First-principles data

r²SCAN run on Yb6Mn23 (Fm-3m) finished: site moments (Yb) = 0.17 μB
r²SCAN run on ScRuGa (Imma) (remark: metallic, and in good metals electrons carry most of the heat) finished: bulk over shear modulus = 2.40, longitudinal sound speed = 5.60 km/s, transverse sound speed = 2.90 km/s, mean sound speed = 3.24 km/s, Debye temperature = 380 K, minimum lattice thermal conductivity = 0.98 W/(m K)